At the PW91 level, PtAl2 [I4/mmm] (ε_biax = -3% in the (001) plane, all other strains zero) shows a near-Fermi-level density of states (DOS, window half-width ≈ 0.2 eV) of 0.224 states/eV per atom, a ⟨vF⟩ of 9.741 10⁵ m/s, an energy relative to the unstrained structure of 30.41 meV atom⁻¹ and a direction-averaged in-plane stress σip (positive for tension) of -11.35 GPa.
At the LDA level, KBaTi2O6 [P4/mmm] (+1.6% biaxial strain parallel to (001)) shows a near-Fermi-level density of states (DOS, window half-width ≈ 0.2 eV) of 0.493 states/eV per atom, an energy relative to the unstrained structure of 6.208 meV atom⁻¹ and a direction-averaged in-plane stress σip (positive for tension) of 5.341 GPa.
According to r²SCAN, VGe3 [Pm-3n] has a near-Fermi-level density of states (DOS, window half-width ≈ 0.2 eV) of 0.464 states/eV per atom and a highest spin moment of any atom of 1.809 μB.
At the r²SCAN level, Ni3Cu3In2 [Pmm2] shows a near-Fermi-level density of states (DOS, window half-width ≈ 0.2 eV) of 0.495 states/eV per atom.
According to r²SCAN, VNbO4 [Cmmm] has a near-Fermi-level density of states (DOS, window half-width ≈ 0.2 eV) of 0.406 states/eV per atom, a spin polarization near EF of 81.92 % and a highest spin moment of any atom of 1.328 μB.
At the GGA-PBE level, a sheet of AgGaSeTe (on the lattice of InGaSeTe) shows a near-Fermi-level density of states (DOS, window half-width ≈ 0.2 eV) of 0.743 states/eV per atom.
According to GGA-PBEsol, ZrTi2VSi4 [Pmm2] (at a pressure of 16 GPa) has a near-Fermi-level density of states (DOS, window half-width ≈ 0.2 eV) of 0.605 states/eV per atom.
At the r²SCAN level, RuCoNiSi6 [I4mm] shows a near-Fermi-level density of states (DOS, window half-width ≈ 0.2 eV) of 0.325 states/eV per atom.